Computed values

We ran r²SCAN+rVV10 on a free-standing (112) slab of tetragonal (P42/nmc) Hf<sub>0.5</sub>Zr<sub>0.5</sub>O<sub>2</sub> with 8 cation layers (indexed on a 3.6 × 3.6 × 5.2 Å cell, Hf and Zr in alternate planes, with 1 HCl taken up on each face per 37 Å² cell) (remark: not checked against measurements; it may have no barrier to the lower form; sensitive to the arrangement of H; only metastable) and found that its spacing between cation layers 7 and 8 (counted from the face with the higher vacuum level) is 1.684 Å.